Relaxed structures from a DFT study of these cases:
- Fe on In's site with added H near the interface of amorphous HfO2 on amorphous In2O3
- Fe on In's site near the interface of amorphous HfO2 on amorphous In2O3

They can include metastable forms and reference structures, such as a clean host or a free molecule. Learned potentials proposed many of the starting structures, and made any amorphous part.

A periodic cell (FeHHf40In51O158, charge +2, net moment 2 μB), relaxed in r2SCAN:
251
Lattice="11 0 0 0 11 0 0 0 26.2338" pbc="T T T"
O 10.913 9.518 0.038
Hf 5.448 5.531 0.222
Hf 7.739 8.223 0.242
O 9.533 7.212 0.299
O 5.863 9.524 0.258
O 10.972 4.589 0.423
In 9.846 0.256 0.617
O 1.107 0.855 0.569
O 3.82 6.547 0.604
O 7.749 0.903 0.739
In 1.746 5.747 0.708
O 2.73 3.721 0.993
O 2.823 9.697 1.156
In 5.755 0.392 1.393
In 0.782 2.916 1.39
In 4.387 8.361 1.496
O 3.804 1.311 1.598
O 8.678 9.412 1.716
O 6.541 7.427 1.811
O 9.937 1.996 1.881
In 10.68 8.4 1.948
In 7.965 2.86 2.007
O 5.574 4.699 2.021
O 1.438 7.315 2.18
In 2.162 0.178 2.478
O 6.122 2.082 2.648
In 4.22 3.119 2.675
O 1.023 4.797 2.892
O 8.265 4.683 3.084
O 0.214 10.24 3.125
O 5.631 10.194 3.232
O 1.385 1.978 3.289
In 7.431 9.075 3.346
In 6.529 5.935 3.408
O 4.233 7.54 3.467
In 10.161 5.378 3.621
O 9.899 7.486 3.747
In 2.371 6.482 3.831
In 10.325 1.406 3.898
O 8.283 1.921 4.074
O 3.512 4.518 4.171
O 2.691 10.562 4.529
In 6.364 0.92 4.553
O 4.357 1.974 4.641
In 1.587 3.617 4.649
O 7.063 7.524 4.645
O 10.435 3.443 4.767
In 4.238 9.056 4.931
O 7.868 10.327 4.991
In 0.81 9.617 5.084
O 6.415 4.931 5.34
In 8.3 3.572 5.421
O 2.249 8.067 5.381
O 1.277 5.599 5.564
O 10.721 0.489 5.721
O 9.195 5.516 5.699
In 8.931 7.559 5.689
In 4.788 3.678 5.799
In 3.213 0.877 6.144
O 6.722 2.357 6.204
O 5.101 10.674 6.211
O 1.847 2.572 6.447
O 10.367 8.898 6.514
In 8.999 10.59 6.675
O 4.646 7.912 6.756
In 6.073 6.321 6.933
In 10.754 4.919 6.979
In 2.627 6.698 7.025
O 4.217 5.199 7.205
O 7.519 7.9 7.291
O 9.644 3.101 7.446
In 0.334 1.598 7.54
O 4.226 2.335 7.481
O 1.901 10.892 7.626
In 6.032 1.388 7.883
In 5.742 9.354 7.927
O 1.554 5.007 8.134
O 7.431 10.781 8.152
O 10.152 6.478 8.279
O 10.152 0.089 8.418
In 2.96 3.598 8.529
O 7.273 5.252 8.572
In 0.419 9.249 8.58
O 1.799 7.67 8.683
O 4.734 10.985 9.046
In 8.352 7.133 9.065
In 8.659 3.472 9.328
O 1.488 2.184 9.371
O 5.886 7.823 9.4
In 2.662 0.374 9.619
O 6.63 2.466 9.585
In 0.689 6.008 9.744
O 9.59 8.826 9.709
In 8.691 10.816 10.006
O 4.022 4.303 10.147
O 10.353 4.382 10.058
In 6.006 4.589 10.122
H 3.14 7.559 10.065
O 1.345 9.999 10.424
O 9.295 1.832 10.646
In 5.576 0.796 10.867
O 6.64 9.898 10.913
O 3.405 7.533 11.01
In 0.324 2.858 11.108
Fe 6.045 8.06 11.117
O 7.815 7.413 11.154
O 3.615 1.222 11.318
O 7.695 4.338 11.374
O 1.631 4.758 11.49
O 0.437 7.157 11.463
O 5.652 6.206 11.555
In 9.685 8.288 11.823
In 3.618 5.475 11.911
In 1.901 8.689 11.929
O 9.027 10.288 12.051
O 6.765 1.168 12.457
In 8.271 2.638 12.452
O 0.985 1.612 12.772
In 7.5 5.945 12.766
O 10.211 3.679 12.886
In 0.17 5.515 12.934
O 5.892 8.502 12.909
In 3.048 2.305 13.038
O 4.486 3.803 13.101
In 7.16 10.223 13.214
O 9.384 6.791 13.337
O 0.221 9.02 13.309
O 3.221 9.192 13.45
In 10.323 10.879 13.567
O 3.563 6.322 13.871
O 9.274 1.593 14.035
O 7.262 3.47 14.241
O 1.616 3.958 14.176
O 6.326 6.04 14.479
O 3.705 1.052 14.582
Hf 0.157 2.654 14.581
Hf 4.526 8.051 14.573
O 8.864 9.407 14.615
O 0.632 6.347 14.827
In 2.283 10.471 14.79
Hf 5.437 4.164 14.863
O 6.929 0.316 15.116
O 0.535 0.549 15.176
Hf 10.438 7.996 15.179
Hf 2.408 5.52 15.458
O 6.294 8.481 15.507
Hf 8 2.148 15.671
O 9.713 3.587 15.694
O 1.23 8.837 15.696
O 3.606 3.885 15.877
O 3.883 9.734 16.046
O 9.044 6.466 16.142
Hf 4.952 0.603 16.2
O 3.469 7.167 16.24
O 5.936 2.546 16.278
Hf 7.061 6.842 16.418
Hf 8.066 9.99 16.49
O 9.199 0.727 16.604
O 0.973 2.49 16.57
O 5.758 5.262 16.71
O 9.919 9.02 16.927
Hf 9.37 4.75 17.284
Hf 2.396 8.546 17.326
Hf 0.161 0.848 17.423
O 1.832 5.092 17.362
O 8.081 3.193 17.519
O 6.309 10.774 17.485
O 3.645 1.136 17.595
Hf 2.617 3.152 17.642
O 7.476 8.355 17.68
O 1.43 10.357 17.932
Hf 6.306 3.962 18.075
O 0.814 7.476 18.097
O 7.657 5.619 18.278
O 4.446 3.41 18.549
O 10.648 4.497 18.741
O 8.572 10.243 18.822
O 1.522 1.692 18.94
O 10.092 1.59 19.022
Hf 10.185 8.632 18.96
Hf 6.598 9.673 19.13
O 3.229 9.036 19.174
Hf 1.28 5.841 19.338
Hf 2.949 0.148 19.389
O 5.832 7.875 19.512
O 2.161 3.903 19.614
O 3.216 6.256 19.622
O 9.066 7.286 19.863
O 4.987 10.751 19.894
Hf 0.251 2.966 20.122
O 6.142 4.499 20.111
Hf 7.158 6.437 20.246
Hf 8.97 0.586 20.412
O 10.582 10.007 20.353
Hf 4.112 3.679 20.52
O 7.231 1.816 20.563
O 0.495 7.532 20.587
Hf 4.049 7.672 20.585
O 3.681 1.712 20.784
O 7.217 10.26 21.049
O 0.326 4.97 21.148
O 2.01 10.729 21.221
O 9.607 2.506 21.322
O 8.468 5.163 21.284
Hf 5.653 0.79 21.525
O 5.495 6.644 21.613
Hf 7.49 3.498 21.82
Hf 9.915 6.577 21.845
Hf 0.902 9.133 21.82
O 1.119 2.498 21.968
O 3.223 4.729 21.971
O 7.837 7.604 21.994
O 5.404 2.867 22.135
O 2.787 8.038 22.115
O 9.308 0.16 22.373
O 10.035 8.557 22.671
O 4.295 10.935 22.728
Hf 2.513 1.086 22.811
Hf 8.061 9.583 22.895
Hf 1.335 4.477 23.001
O 6.521 4.772 23.231
O 0.611 6.474 23.215
Hf 10.26 1.794 23.266
Hf 6.596 6.782 23.446
O 6.808 0.317 23.512
O 8.24 2.766 23.491
Hf 4.473 4.402 23.588
O 6.2 8.817 23.664
O 0.834 0.575 23.751
O 3.028 2.829 23.809
O 9.142 6.316 23.908
O 1.188 9.02 23.893
O 10.775 3.673 23.985
Hf 2.667 7.306 24.095
O 4.668 6.395 24.153
O 2.534 5.24 24.46
Hf 5.063 10.313 24.539
Hf 10.483 7.89 24.725
O 8.612 9.064 24.824
O 3.157 0.438 24.859
O 9.398 1.131 25.01
O 3.565 8.922 24.954
Hf 7.463 1.776 25.087
In 9.415 4.742 25.302
O 4.977 3.871 25.493
O 6.91 6.594 25.54
O 5.509 1.146 25.574
O 1.278 7.331 25.64
Hf 1.831 10.104 25.604
In 3.55 2.251 25.873
O 7.886 3.576 26.161

A periodic cell (FeHHf40In51O158, charge +2), relaxed in r2SCAN:
251
Lattice="11 0 0 0 11 0 0 0 26.2338" pbc="T T T"
O 10.915 9.519 0.036
Hf 5.396 5.519 0.181
O 9.531 7.225 0.31
Hf 7.744 8.237 0.259
O 5.859 9.518 0.261
O 10.967 4.588 0.409
In 9.835 0.252 0.615
O 1.115 0.86 0.556
O 3.799 6.565 0.626
O 7.742 0.906 0.731
In 1.717 5.763 0.757
O 2.733 3.732 0.982
O 2.824 9.705 1.157
In 5.758 0.396 1.393
In 0.783 2.915 1.366
In 4.396 8.377 1.51
O 3.808 1.319 1.592
O 8.681 9.447 1.72
O 9.939 1.999 1.862
O 6.595 7.503 1.896
In 7.972 2.872 1.997
O 5.58 4.73 1.994
In 10.658 8.429 1.967
O 1.41 7.348 2.208
In 2.166 0.191 2.476
O 6.127 2.101 2.633
In 4.23 3.139 2.658
O 1.024 4.825 2.872
O 8.285 4.7 3.061
O 0.21 10.266 3.13
O 5.632 10.205 3.233
O 1.385 1.999 3.271
In 6.562 5.941 3.394
In 7.428 9.055 3.368
O 4.239 7.567 3.478
In 10.166 5.408 3.629
O 9.817 7.508 3.74
In 2.382 6.509 3.835
In 10.331 1.42 3.884
O 8.293 1.935 4.059
O 3.516 4.54 4.15
In 6.364 0.935 4.541
O 2.684 10.594 4.527
O 4.359 1.996 4.621
In 1.596 3.634 4.629
O 10.443 3.468 4.75
O 7.029 7.514 4.736
In 4.237 9.092 4.938
O 7.857 10.338 4.977
In 0.808 9.647 5.092
O 6.434 4.916 5.301
In 8.32 3.579 5.42
O 2.246 8.096 5.362
O 1.287 5.612 5.55
O 10.716 0.516 5.718
O 9.203 5.532 5.719
In 8.919 7.573 5.728
In 4.791 3.701 5.779
In 3.219 0.905 6.14
O 6.741 2.364 6.184
O 5.086 10.697 6.217
O 1.845 2.596 6.436
O 10.32 8.937 6.492
In 8.977 10.639 6.66
In 6.087 6.37 6.83
O 4.64 7.951 6.77
In 10.798 4.918 6.98
In 2.657 6.735 7.013
O 4.259 5.24 7.18
O 4.243 2.374 7.443
O 9.662 3.116 7.44
O 7.449 7.93 7.424
In 0.344 1.608 7.539
O 1.899 10.924 7.623
In 6.045 1.429 7.873
In 5.694 9.393 7.996
O 1.617 5.023 8.128
O 7.417 10.807 8.121
O 10.249 6.504 8.23
O 10.143 0.107 8.414
In 2.978 3.587 8.531
O 7.278 5.311 8.561
O 1.731 7.73 8.559
In 0.4 9.283 8.559
O 4.727 0.084 9.046
In 8.485 7.081 9.034
In 8.685 3.489 9.333
O 1.495 2.184 9.372
In 2.657 0.37 9.636
O 6.667 2.502 9.563
In 0.834 6.063 9.744
O 5.327 8.1 9.678
O 9.597 8.828 9.708
O 10.38 4.442 10.027
In 8.675 10.827 9.993
In 6.017 4.63 10.095
O 4.062 4.17 10.177
H 3.722 7.435 10.333
O 1.359 9.971 10.432
O 9.312 1.849 10.647
In 5.588 0.833 10.866
O 3.008 7.106 10.916
O 6.766 9.981 10.866
In 0.32 2.886 11.091
O 7.791 7.394 11.073
Fe 6.171 8.121 11.157
O 3.606 1.145 11.366
O 7.711 4.344 11.352
O 1.611 4.675 11.525
O 0.352 7.12 11.462
O 5.634 6.213 11.553
In 9.657 8.303 11.822
In 3.627 5.329 11.945
In 1.888 8.601 11.882
O 9.065 10.312 12.048
O 6.742 1.235 12.477
In 8.277 2.655 12.451
O 0.931 1.574 12.762
In 7.452 5.901 12.763
O 5.85 8.612 12.812
O 10.196 3.667 12.894
In 0.112 5.508 12.902
In 3.013 2.24 13.053
O 4.489 3.7 13.117
In 7.199 10.303 13.208
O 9.307 6.802 13.313
O 0.231 9.008 13.3
O 3.202 9.056 13.43
In 10.414 10.925 13.479
O 3.597 6.191 13.91
O 9.256 1.575 14.036
O 7.266 3.545 14.249
O 1.614 3.9 14.19
O 6.25 6.095 14.461
O 3.677 0.979 14.574
Hf 0.137 2.636 14.598
Hf 4.525 7.959 14.571
O 8.868 9.418 14.608
O 0.607 6.334 14.781
In 2.278 10.386 14.763
Hf 5.396 4.172 14.867
O 6.924 0.332 15.116
O 0.55 0.524 15.175
Hf 10.418 8.006 15.161
O 6.298 8.486 15.428
Hf 2.364 5.483 15.453
Hf 7.985 2.163 15.655
O 9.706 3.59 15.696
O 1.214 8.802 15.708
O 3.586 3.861 15.891
O 9.036 6.461 16.128
O 3.872 9.697 16.05
Hf 4.935 0.58 16.191
O 3.449 7.139 16.225
O 5.916 2.548 16.252
Hf 7.06 6.847 16.392
Hf 8.069 10.003 16.474
O 9.189 0.741 16.604
O 0.947 2.473 16.583
O 5.751 5.272 16.7
O 9.904 9.008 16.928
Hf 9.358 4.748 17.288
Hf 2.397 8.526 17.333
Hf 0.151 0.821 17.42
O 1.807 5.071 17.364
O 8.064 3.194 17.512
O 6.3 10.772 17.474
O 3.632 1.118 17.588
Hf 2.604 3.127 17.644
O 7.422 8.362 17.64
O 1.416 10.324 17.945
Hf 6.293 3.967 18.065
O 0.81 7.459 18.107
O 7.648 5.622 18.27
O 4.44 3.395 18.541
O 10.631 4.486 18.748
O 8.564 10.224 18.815
O 1.514 1.666 18.942
O 10.085 1.571 19.02
Hf 10.194 8.624 18.962
Hf 6.587 9.665 19.118
O 3.233 9.015 19.178
Hf 1.274 5.823 19.341
Hf 2.942 0.128 19.388
O 5.831 7.866 19.526
O 2.153 3.883 19.61
O 3.212 6.241 19.622
O 9.053 7.289 19.852
O 4.983 10.746 19.884
Hf 0.242 2.948 20.117
O 6.135 4.493 20.104
Hf 7.152 6.429 20.252
Hf 8.961 0.569 20.407
O 10.574 9.997 20.361
Hf 4.107 3.66 20.511
O 7.225 1.803 20.558
O 0.485 7.522 20.597
Hf 4.046 7.65 20.598
O 3.672 1.695 20.783
O 7.209 10.244 21.043
O 0.325 4.96 21.147
O 2.01 10.706 21.218
O 9.598 2.493 21.316
O 8.468 5.152 21.28
Hf 5.65 0.775 21.521
O 5.492 6.63 21.634
Hf 7.49 3.485 21.812
Hf 9.905 6.571 21.849
Hf 0.895 9.122 21.831
O 1.109 2.482 21.962
O 3.218 4.714 21.955
O 7.836 7.59 21.996
O 5.401 2.857 22.126
O 2.777 8.011 22.125
O 9.296 0.149 22.369
O 10.028 8.549 22.68
O 4.291 10.916 22.72
Hf 2.51 1.072 22.803
Hf 8.053 9.572 22.894
Hf 1.327 4.464 22.995
O 6.525 4.758 23.232
O 0.573 6.451 23.233
Hf 10.254 1.777 23.259
O 6.799 0.303 23.503
O 8.236 2.751 23.482
Hf 6.62 6.763 23.471
Hf 4.469 4.39 23.568
O 0.828 0.55 23.733
O 6.199 8.798 23.668
O 3.018 2.818 23.798
O 9.094 6.312 23.917
O 1.187 8.999 23.902
O 10.769 3.656 23.979
Hf 2.665 7.295 24.111
O 4.686 6.369 24.194
O 2.541 5.232 24.431
Hf 5.061 10.3 24.535
Hf 10.476 7.884 24.736
O 3.152 0.427 24.847
O 8.606 9.063 24.829
O 9.392 1.12 25.003
O 3.565 8.911 24.96
Hf 7.455 1.767 25.082
In 9.411 4.724 25.288
O 4.97 3.839 25.469
O 5.504 1.129 25.566
O 6.889 6.602 25.59
O 1.273 7.312 25.647
Hf 1.83 10.1 25.607
In 3.538 2.239 25.865
O 7.885 3.564 26.147

A periodic cell (FeHHf40In51O158, net moment 2 μB), relaxed in r2SCAN:
251
Lattice="11 0 0 0 11 0 0 0 26.2338" pbc="T T T"
O 10.901 9.507 0.023
Hf 7.721 8.174 0.231
O 5.862 9.504 0.241
Hf 5.502 5.56 0.288
O 9.529 7.176 0.276
O 10.991 4.58 0.406
O 3.829 6.537 0.55
In 9.856 0.254 0.631
O 1.087 0.852 0.561
O 7.758 0.871 0.733
In 1.769 5.732 0.685
O 2.726 3.709 0.991
O 2.812 9.703 1.13
In 5.754 0.376 1.386
In 0.775 2.919 1.401
In 4.355 8.347 1.488
O 3.798 1.3 1.589
O 6.452 7.262 1.655
O 8.663 9.345 1.697
O 9.918 2.003 1.886
In 10.703 8.371 1.933
In 7.951 2.896 2.026
O 5.561 4.66 2.054
O 1.49 7.314 2.139
In 2.147 0.175 2.472
O 6.119 2.061 2.625
In 4.206 3.102 2.688
O 1.021 4.8 2.886
O 8.274 4.778 2.95
O 0.193 10.236 3.078
O 5.624 10.181 3.202
O 1.376 1.98 3.282
In 6.518 5.943 3.417
In 7.473 9.18 3.368
O 4.246 7.527 3.454
In 10.148 5.368 3.617
In 2.361 6.479 3.83
O 10.019 7.494 3.778
In 10.295 1.438 3.912
O 8.257 2.02 4.086
O 3.506 4.521 4.176
O 7.137 7.564 4.541
O 2.672 10.565 4.511
In 6.342 0.964 4.563
O 4.352 1.987 4.638
In 1.584 3.621 4.652
O 10.437 3.45 4.765
In 4.226 9.052 4.922
O 7.878 10.441 4.968
In 0.78 9.607 5.05
O 6.417 4.968 5.359
O 2.238 8.069 5.355
In 8.307 3.569 5.537
O 1.283 5.599 5.575
O 10.71 0.492 5.705
O 9.201 5.509 5.672
In 8.952 7.549 5.684
In 4.786 3.697 5.812
In 3.2 0.87 6.147
O 6.691 2.377 6.231
O 5.08 10.667 6.194
O 1.838 2.568 6.439
O 10.362 8.916 6.511
O 4.628 7.901 6.737
In 8.988 10.59 6.69
In 10.756 4.942 6.987
In 6.054 6.318 7.019
In 2.623 6.713 7.024
O 4.198 5.192 7.238
O 7.529 7.893 7.231
O 9.617 3.13 7.444
In 0.327 1.612 7.538
O 4.208 2.336 7.476
O 1.884 10.9 7.637
In 6.014 1.397 7.914
In 5.713 9.354 7.941
O 7.407 10.783 8.136
O 1.545 5.015 8.155
O 10.115 6.483 8.275
O 10.13 0.139 8.417
In 2.962 3.61 8.543
O 7.27 5.224 8.576
In 0.413 9.288 8.576
O 1.771 7.683 8.67
In 8.311 7.182 9.073
O 4.711 10.998 9.06
O 5.961 7.813 9.345
O 1.48 2.194 9.38
In 8.641 3.495 9.353
In 2.659 0.39 9.633
O 6.612 2.468 9.618
In 0.649 6.029 9.74
O 9.594 8.877 9.683
H 3.006 7.502 10.033
In 8.659 10.829 10.007
O 10.348 4.388 10.077
O 4.027 4.257 10.178
In 6.005 4.627 10.152
O 1.34 10.015 10.438
O 9.287 1.847 10.67
In 5.57 0.848 10.894
O 6.655 9.988 10.917
O 3.294 7.455 10.972
In 0.318 2.86 11.116
O 7.98 7.309 11.147
Fe 5.989 8.128 11.117
O 3.595 1.22 11.359
O 7.683 4.338 11.412
O 1.62 4.735 11.53
O 0.425 7.151 11.474
O 5.624 6.221 11.568
In 9.688 8.293 11.811
In 3.613 5.467 11.908
In 1.898 8.686 11.92
O 9.043 10.302 12.056
O 6.739 1.212 12.519
In 8.266 2.65 12.476
In 7.505 6.017 12.74
O 0.948 1.582 12.79
O 10.216 3.681 12.92
In 0.148 5.527 12.937
O 5.913 8.54 12.961
In 3.033 2.318 13.062
O 4.497 3.793 13.124
In 7.176 10.251 13.194
O 0.238 9.035 13.314
O 9.418 6.832 13.429
O 3.224 9.162 13.449
In 10.369 10.914 13.517
O 3.609 6.295 13.896
O 9.269 1.587 14.058
O 1.647 3.912 14.198
O 7.271 3.475 14.287
O 6.361 6.054 14.493
O 3.691 1.047 14.6
Hf 0.156 2.649 14.597
Hf 4.568 8.044 14.552
O 8.863 9.413 14.623
O 0.662 6.336 14.83
In 2.281 10.451 14.775
Hf 5.452 4.18 14.859
O 6.924 0.317 15.14
O 0.536 0.54 15.194
Hf 10.434 7.988 15.154
Hf 2.428 5.514 15.46
O 6.291 8.474 15.577
Hf 7.995 2.136 15.685
O 9.722 3.581 15.717
O 1.239 8.824 15.69
O 3.623 3.878 15.902
O 3.885 9.731 16.045
Hf 4.954 0.592 16.197
O 9.068 6.462 16.179
O 5.933 2.542 16.302
O 3.475 7.155 16.254
Hf 7.076 6.836 16.433
Hf 8.078 9.981 16.483
O 9.199 0.723 16.623
O 0.974 2.481 16.591
O 5.76 5.267 16.721
O 9.942 9.039 16.919
Hf 9.376 4.739 17.296
Hf 2.402 8.536 17.306
Hf 0.163 0.83 17.42
O 1.835 5.081 17.367
O 8.083 3.184 17.536
O 6.304 10.753 17.495
O 3.658 1.126 17.611
Hf 2.625 3.146 17.643
O 7.544 8.346 17.704
O 1.441 10.353 17.932
Hf 6.301 3.949 18.069
O 0.813 7.469 18.092
O 7.658 5.607 18.286
O 4.449 3.397 18.564
O 10.655 4.486 18.751
O 8.58 10.251 18.831
Hf 10.175 8.62 18.939
O 10.101 1.584 19.029
O 1.53 1.68 18.952
Hf 6.613 9.663 19.128
O 3.228 9.032 19.165
Hf 1.284 5.834 19.331
Hf 2.954 0.14 19.385
O 5.836 7.861 19.473
O 2.168 3.896 19.621
O 3.217 6.252 19.615
O 9.078 7.266 19.866
O 4.991 10.724 19.912
Hf 0.263 2.956 20.123
O 6.15 4.48 20.115
Hf 7.165 6.425 20.232
O 10.59 9.989 20.337
Hf 8.981 0.58 20.415
Hf 4.122 3.666 20.533
O 7.239 1.805 20.568
O 0.502 7.516 20.576
Hf 4.051 7.678 20.559
O 3.69 1.7 20.788
O 7.227 10.252 21.051
O 0.33 4.957 21.15
O 2.008 10.729 21.226
O 9.617 2.498 21.327
O 8.473 5.151 21.277
Hf 5.663 0.775 21.533
O 5.498 6.641 21.567
Hf 7.49 3.492 21.82
Hf 9.927 6.561 21.836
Hf 0.907 9.12 21.802
O 1.129 2.491 21.973
O 3.23 4.721 21.976
O 7.837 7.597 21.986
O 5.411 2.849 22.143
O 2.798 8.05 22.093
O 9.326 0.148 22.375
O 10.039 8.546 22.656
O 4.296 10.935 22.732
Hf 2.521 1.083 22.816
Hf 8.067 9.574 22.891
Hf 1.345 4.472 23.002
O 6.51 4.777 23.203
O 0.66 6.483 23.181
Hf 10.265 1.795 23.273
Hf 6.557 6.793 23.408
O 6.815 0.311 23.511
O 8.241 2.757 23.491
Hf 4.476 4.407 23.611
O 6.185 8.826 23.633
O 0.845 0.585 23.772
O 3.038 2.828 23.812
O 9.207 6.297 23.887
O 1.183 9.028 23.876
O 10.777 3.675 23.98
O 4.635 6.424 24.071
Hf 2.658 7.305 24.074
O 2.533 5.233 24.47
Hf 5.062 10.307 24.544
Hf 10.484 7.884 24.711
O 8.595 9.028 24.81
O 3.166 0.446 24.864
O 3.551 8.929 24.932
O 9.409 1.123 25.011
Hf 7.475 1.768 25.098
In 9.418 4.757 25.318
O 4.993 3.906 25.511
O 6.933 6.558 25.456
O 5.517 1.149 25.571
O 1.27 7.321 25.622
Hf 1.818 10.118 25.585
In 3.572 2.264 25.878
O 7.892 3.566 26.156

A periodic cell (FeHHf40In51O158, charge +1, net moment 3 μB), relaxed in r2SCAN:
251
Lattice="11 0 0 0 11 0 0 0 26.2338" pbc="T T T"
O 10.903 9.512 0.035
Hf 7.726 8.18 0.229
Hf 5.517 5.544 0.292
O 9.531 7.187 0.288
O 5.858 9.506 0.262
O 10.986 4.584 0.419
In 9.854 0.256 0.628
O 1.091 0.854 0.573
O 3.844 6.519 0.566
O 7.755 0.884 0.744
In 1.778 5.726 0.652
O 2.728 3.708 1.001
O 2.812 9.697 1.143
In 5.752 0.377 1.394
In 0.777 2.919 1.407
In 4.356 8.339 1.473
O 3.799 1.299 1.6
O 6.476 7.269 1.681
O 8.665 9.357 1.705
O 9.925 1.999 1.894
In 10.704 8.366 1.929
In 7.952 2.875 2.028
O 5.572 4.654 2.067
O 1.482 7.293 2.134
In 2.147 0.173 2.474
O 6.118 2.057 2.646
In 4.206 3.101 2.692
O 1.021 4.787 2.9
O 8.268 4.726 3.033
O 0.203 10.224 3.095
O 5.63 10.187 3.228
O 1.381 1.974 3.294
In 6.519 5.939 3.426
O 4.243 7.533 3.45
In 7.468 9.158 3.36
In 10.158 5.363 3.625
In 2.363 6.471 3.819
O 10.005 7.484 3.774
In 10.307 1.427 3.914
O 8.266 1.976 4.091
O 3.507 4.522 4.181
O 2.678 10.562 4.522
In 6.345 0.947 4.567
O 4.347 1.989 4.647
O 7.133 7.557 4.553
In 1.583 3.617 4.659
O 10.436 3.439 4.774
In 4.231 9.053 4.917
O 7.877 10.403 4.98
In 0.791 9.602 5.058
O 2.243 8.06 5.35
O 6.412 4.975 5.372
In 8.303 3.574 5.492
O 1.277 5.596 5.575
O 10.716 0.483 5.709
O 9.207 5.505 5.684
In 8.952 7.543 5.682
In 4.788 3.699 5.812
In 3.201 0.874 6.148
O 6.694 2.38 6.218
O 5.087 10.675 6.196
O 1.835 2.567 6.448
O 10.367 8.906 6.506
O 4.635 7.911 6.729
In 8.994 10.583 6.686
In 10.751 4.929 6.999
In 6.052 6.324 7.03
In 2.617 6.705 7.016
O 4.197 5.2 7.232
O 7.542 7.887 7.234
O 9.614 3.114 7.439
In 0.324 1.605 7.54
O 4.21 2.342 7.474
O 1.888 10.895 7.628
In 6.014 1.392 7.895
In 5.722 9.354 7.94
O 1.548 5.012 8.15
O 7.411 10.784 8.122
O 10.126 6.481 8.28
O 10.132 0.125 8.413
In 2.956 3.603 8.544
O 7.268 5.218 8.57
In 0.408 9.273 8.581
O 1.771 7.678 8.659
O 4.713 10.997 9.041
In 8.32 7.168 9.074
In 8.637 3.479 9.347
O 5.957 7.798 9.326
O 1.482 2.183 9.372
In 2.659 0.38 9.625
O 6.614 2.46 9.597
In 0.658 6.015 9.747
O 9.592 8.872 9.684
O 10.357 4.362 10.039
H 3.001 7.504 10.027
In 8.659 10.818 10.011
In 6.004 4.622 10.149
O 4.027 4.257 10.169
O 1.347 10.002 10.425
O 9.281 1.833 10.658
In 5.574 0.836 10.878
O 6.658 9.98 10.879
O 3.288 7.454 10.966
In 0.317 2.857 11.114
O 7.978 7.299 11.14
Fe 5.995 8.121 11.102
O 3.604 1.22 11.333
O 7.687 4.327 11.392
O 1.617 4.741 11.508
O 0.418 7.147 11.469
O 5.625 6.217 11.558
In 9.681 8.285 11.818
In 3.611 5.469 11.905
In 1.891 8.68 11.923
O 9.032 10.293 12.06
O 6.738 1.202 12.501
In 8.265 2.643 12.469
In 7.507 6.002 12.737
O 0.973 1.604 12.778
O 10.211 3.681 12.899
In 0.157 5.523 12.947
O 5.909 8.544 12.937
In 3.041 2.313 13.047
O 4.49 3.795 13.111
In 7.163 10.247 13.199
O 0.233 9.028 13.309
O 9.414 6.821 13.426
O 3.222 9.171 13.439
In 10.329 10.882 13.565
O 3.599 6.305 13.884
O 9.272 1.592 14.049
O 1.63 3.941 14.189
O 7.267 3.47 14.27
O 6.355 6.05 14.482
Hf 4.561 8.05 14.547
O 3.696 1.05 14.587
Hf 0.159 2.652 14.587
O 8.866 9.416 14.624
O 0.661 6.345 14.835
In 2.282 10.459 14.769
Hf 5.448 4.178 14.855
O 6.927 0.319 15.132
O 0.539 0.549 15.183
Hf 10.432 7.981 15.165
Hf 2.429 5.52 15.461
O 6.296 8.478 15.55
Hf 7.996 2.143 15.682
O 9.72 3.584 15.707
O 1.232 8.837 15.69
O 3.618 3.881 15.891
O 3.886 9.737 16.036
Hf 4.953 0.599 16.195
O 9.063 6.464 16.175
O 3.475 7.166 16.245
O 5.934 2.546 16.294
Hf 7.072 6.84 16.425
Hf 8.072 9.985 16.488
O 9.201 0.725 16.615
O 0.975 2.487 16.58
O 5.76 5.268 16.712
O 9.931 9.03 16.924
Hf 9.374 4.742 17.292
Hf 2.399 8.546 17.304
Hf 0.163 0.842 17.421
O 1.839 5.088 17.368
O 8.082 3.188 17.532
O 6.303 10.763 17.492
O 3.653 1.132 17.605
Hf 2.623 3.151 17.643
O 7.517 8.351 17.697
O 1.434 10.359 17.933
Hf 6.301 3.955 18.068
O 0.817 7.475 18.091
O 7.656 5.611 18.283
O 4.447 3.406 18.562
O 10.654 4.492 18.749
O 8.576 10.252 18.83
O 1.527 1.69 18.947
Hf 10.181 8.626 18.945
O 10.098 1.59 19.029
Hf 6.607 9.671 19.13
O 3.228 9.038 19.162
Hf 1.283 5.839 19.331
Hf 2.951 0.148 19.384
O 5.835 7.871 19.485
O 2.165 3.902 19.624
O 3.218 6.251 19.621
O 9.075 7.275 19.867
O 4.987 10.738 19.909
Hf 0.259 2.963 20.126
O 6.149 4.488 20.114
Hf 7.164 6.431 20.231
O 10.587 9.999 20.343
Hf 8.978 0.585 20.417
Hf 4.117 3.682 20.531
O 7.237 1.813 20.574
O 0.5 7.526 20.576
Hf 4.049 7.683 20.559
O 3.689 1.712 20.788
O 7.221 10.26 21.055
O 0.325 4.965 21.153
O 2.008 10.738 21.227
O 9.614 2.503 21.331
O 8.469 5.16 21.283
Hf 5.656 0.788 21.528
O 5.495 6.643 21.571
Hf 7.487 3.501 21.825
Hf 9.925 6.569 21.837
Hf 0.905 9.13 21.804
O 1.125 2.498 21.977
O 3.226 4.728 21.987
O 7.835 7.604 21.993
O 5.406 2.862 22.146
O 2.797 8.061 22.093
O 9.321 0.155 22.379
O 10.038 8.552 22.66
O 4.297 10.944 22.738
Hf 2.517 1.09 22.818
Hf 8.065 9.58 22.894
Hf 1.343 4.478 23.005
O 6.509 4.781 23.217
O 0.662 6.492 23.184
Hf 10.264 1.8 23.273
Hf 6.548 6.799 23.407
O 6.816 0.319 23.525
O 8.241 2.772 23.501
Hf 4.475 4.408 23.614
O 6.188 8.832 23.649
O 0.843 0.591 23.776
O 3.036 2.831 23.82
O 9.214 6.302 23.898
O 1.183 9.037 23.878
O 10.78 3.677 23.988
O 4.627 6.426 24.071
Hf 2.658 7.311 24.067
O 2.522 5.238 24.488
Hf 5.06 10.316 24.545
Hf 10.485 7.888 24.711
O 8.603 9.04 24.818
O 3.163 0.445 24.872
O 3.554 8.928 24.943
O 9.404 1.133 25.017
Hf 7.47 1.773 25.097
In 9.419 4.749 25.314
O 4.991 3.903 25.518
O 6.926 6.57 25.464
O 5.514 1.15 25.583
O 1.275 7.34 25.626
Hf 1.821 10.112 25.59
In 3.568 2.262 25.881
O 7.885 3.58 26.173
